We ran transition-state theory on optB88-vdW//r2SCAN+rVV10 on the reaction [C2H3O2]* + Ru(cymene)(chd) → [C2H3O2]Ru(cymene)* + chd (Ru(cymene)(chd) = (1,3-cyclohexadiene)(p-cymene)ruthenium) at a full inhibitor layer of acetic acid (bound by AcOH + OH* → C2H3O2* + H2O; 3.4 per nm²), less one molecule per cell, on a-SiO2 with a surface OH coverage of 4.1 per nm² (1.45 nm² cell, gas at 10 Pa) (remark: not checked against measurements; from a constrained structure, not a true saddle; one patch of a glass that a learned potential made; the slab has a lower form; the true top may be higher; with estimated vibrations) and found that its log10(net TOF / s⁻¹) at 150 °C, without competing reactions is -24.1, its log10(net TOF / s⁻¹) at 250 °C, without competing reactions is -20.0 and its log10(net TOF / s⁻¹) at 350 °C, without competing reactions is -17.2.